First-principles data

Formula  Space group  System  Functional  Remark  Result
Na$_{4}$Sc$_{3}$PaSe$_{8}$  R-3m  -  r²SCAN  -  mean Bader basin volume (Na) 9.5 Å³; mean Bader basin volume (Sc) 11.3 Å³; mean Bader basin volume (Pa) 21.2 Å³; mean Bader basin volume (Se) 36.2 Å³
Ta$_{2}$NiSe$_{7}$  C2/m  conduction electrons  r2SCAN+SOC  The undoped crystal's own electrons and holes change the coefficient by 10 μV/K or more up to 10²⁰ per cm³ at 300 K, up to 10²⁰ at 600 K and up to 10²¹ at 900 K, and the second set's often at heavier doping and lower temperature too. Those values, of which some even have their sign reversed, hang on the overlap, and on giving electrons and holes the same relaxation time. r2SCAN can close a real gap. HSE06 gives these bands no gap  Seebeck coefficient at 600 K (doping 1e+18 per cm³) 2 μV/K; Seebeck coefficient at 600 K (doping 1e+19 per cm³) 2 μV/K; Seebeck coefficient at 600 K (doping 1e+20 per cm³) -2 μV/K
Ti$_{8}$IrPd$_{3}$  P4/mmm  193Ir nuclear gamma resonance (NGR) spectrum  r²SCAN  -  quadrupole splitting (Ir) -2.20 mm/s; field gradient Vzz (Ir) -14.3 ×10²¹ V/m²; field gradient's asymmetry (Ir) 0.00
RbHgPuS3  Cmcm  -  r2SCAN+rVV10  -  quadrupole coupling size (Hg) 244 MHz; highest NQR line (Hg) 123 MHz
ScPtAu$_{2}$  P4mm  -  r²SCAN  -  field gradient Vzz (Pt) -14.7 ×10²¹ V/m²; field gradient's asymmetry (Pt) 0.00
MgCd$_{2}$Se$_{2}$S  Cmc2$_{1}$  -  r2SCAN+rVV10 and r2SCAN  -  hole polaron mass 1.6 m_e
Cu2Ga2Te3Se  C2  -  GW (G0W0@r2SCAN)  -  calculated band gap 1.4 eV
MgIr$_{2}$Ge  P4/mmm  -  r²SCAN  -  quadrupole coupling size (Ir) 279 MHz; highest NQR line (Ir) 151 MHz